First-principles data

Formula; Symmetry; System; Functional; Static ω_min in the supercell (SCPH, r2SCAN-corrected ML potential, T = 600 K) [1/cm]; Lowest cell-doubling ω_static (SCPH, 600 K, r2SCAN-corrected MLP) [1/cm]; Static frequency of the lowest-lying zone-centre optic mode at 600 K by SCPH with an interatomic potential corrected to the r2SCAN level [1/cm]; σ^A (600 K, SCPH, r²SCAN-corrected ML potential); SCPH atomic volume at 600 K using an r2SCAN-corrected potential [Å^3/atom]; Vibrational contribution to the free energy at 600 K by SCPH with an interatomic potential corrected to the r2SCAN level [meV per atom]
Al2GeN4Zn; Pmn2_1; temperature: 600; self-consistent phonons (a learned potential corrected by r2SCAN, on DFT's structure as the potential relaxed it when warm); 114; 114; 140; 0.223; 11.01; 7.1